Simulation summary

At the r2SCAN on r2SCAN+rVV10 geometries level, an unsupported 6-cation-layer ZrO2 (-111) slab cleaved from the monoclinic P21/c phase (Zr-site La doping in the second metal layer, 2 La and 1 vacant O site per 44 Å² of film, uncapped) (remark: not checked against measurements) shows a solution energy E_sol of La from hexagonal La2O3, with release of monoclinic ZrO2 of 0.681 eV per La and a doping-induced change in the vacuum level difference (dopant-side surface minus opposite surface) of -0.73 eV. According to r2SCAN+rVV10, a polar o-phase (Pca21) Hf0.5Zr0.5O2 (001) film with 6 layers of metal ions and vacuum on both sides (polar axis c, Hf and Zr in alternate planes, 1×2 cell, with 2 × (OH⁻ added on the positive face and H⁺ added on the negative face), doped with 1 La for Hf and 1 interstitial H per 53 Å² cell, dopants in the middle layers) (remark: not checked against measurements; includes a lasting rearrangement of the host) has an E_sol vs. La2O3 (hexagonal, consumed), H2O (consumed) and HfO2 (monoclinic, released) of 0.038 eV per La. At the PBEsol on r2SCAN+rVV10 geometries level, an unsupported 6-cation-layer HfO2 (-111) slab cleaved from the monoclinic P21/c phase (bare, doped with 1 La for Hf and 1 interstitial H per 44 Å² cell, dopants in the outermost cation layer) (remark: not checked against measurements) shows an E_sol vs. La2O3 (hexagonal, consumed), H2O (consumed) and HfO2 (monoclinic, released) of -1.766 eV per La and a doping-induced change in the vacuum level difference (dopant-side surface minus opposite surface) of -1.35 eV.